DFT results

An O atom (bonded to 2 In and 3 Zn; to 2 In and 2 Zn without the defect; 3.80 Å from the defect) at an O vacancy (charge +2; the missing O was bonded to 1 In, 1 Ga and 2 Zn; nearest metals In at 2.3 Å, Zn at 2.4 Å, Zn at 2.5 Å, Ga at 2.8 Å and Zn at 3.4 Å) in low-density non-crystalline InGaZnO<sub>4</sub> (mass density 5.24 g/cm³) was studied in HSE06 on r2SCAN geometries (remark: such values missed their lab check; a learned potential made the glass), where its C_Q(¹⁷O) equals -1.74 MHz.